DFT results

Formula  Symmetry  Case  Theory  Remark  Result
In5Sn  R32  neutral In vacancy (next to 10 In and 2 Sn), 24-atom cell, Sn-rich  HSE06 hybrid DFT  doubtful: it includes the strain energy of another functional's geometry  defect formation energy 0.28 eV
Hf3RhS6  R-3, #148  (11-20) facet, 9.1 Å thick layer  r2SCAN+SOC  -  work function 5.05 eV
MnFeCoNi  I-4m2, #119  (100) facet, 5.2 Å thick layer  r2SCAN meta-GGA  -  work function 4.70 eV
YAu4Zn3  R-3m, #166  (10-10) facet, 5.1 Å thick layer  N12  -  density of states within about 0.2 eV of the Fermi level 0.496 states/eV per atom
Zn2In3MnS8  R-3m, #166  -  r2SCAN meta-GGA  -  net moment 0.29 μB/atom
Ba2Mg3Zn  R-3m  neutral Ba vacancy, 24-atom cell, from the pure elements  MACE-MPA-0 (machine-learned potential)  -  defect formation energy 1.22 eV
Be6Mn8Si6O24SeS  P23, #195  -  GGA-PBEsol  not the ground state  energy of formation -2.24 eV/atom
Ta6Ga5  P6_3/mmc, #194  Ga(i)^{×} defect, supercell of 44 atoms  r2SCAN+D3(BJ)  -  density of states within about 0.4 eV of the Fermi level 0.338 states/eV per atom